Simulation summary

| Formula | Symmetry | Case | Theory | Remark | Result |
|---|---|---|---|---|---|
| LaRuNAs | P4/nmm | - | optB86b-vdW | - | density of electronic states g(E) within roughly 0.2 eV on either side of the Fermi level 0.441 states/eV per atom |
| W₂Mo₂Te₅Se₃ | #6 | - | rev-vdW-DF2 | - | m_h* (harmonic average over directions) 1.305 m0; mixing energy relative to WMoSe₄ and WMoTe₄ in the P6̄m2 structure 22.44 meV atom⁻¹ |
| LiAg₂Ge | #225 | - | HSE | - | density of electronic states g(E) within roughly 0.2 eV on either side of the Fermi level 0.212 states/eV per atom; average band velocity magnitude at E_F 12.33 10⁵ m/s |
| Ta₅Mo | #164 | - | r²SCAN | - | calculated band gap E_g 0.00 eV |
| FeBe₃ | #123 | - | HSE | not the ground state; doubtful: it relaxed to a cell whose proportions differ from the given one's by over 8% | magnetic moment 0.00 μB/atom |
| Al₂SiTe | #122 | shear strain of +1.5% between the [001] and [100] directions | r²SCAN | without LO-TO splitting | highest-frequency Γ mode without LO–TO splitting 470 cm-1 |
| Ga₂CS | #115 | - | PET-OMAD-S+D3(BJ) (machine-learned potential) | - | min. optical phonon freq. at Γ (imag. as negative) 142.0 cm-1; mean κ_lat (T = 300 K) 49.74 W/mK; κ_L perpendicular to c at room temperature 57.97 W/mK; c-axis lattice thermal conductivity at room temperature 33.27 W/mK; direction-averaged lattice contribution to the thermal conductivity at room temperature with every element isotopically pure 52.31 W/mK |
| 2H-CrS₂ | - | shear strain of +1.8% between the [112̄0] and [0001] directions | rVV10 | - | calculated band gap E_g 0.42 eV |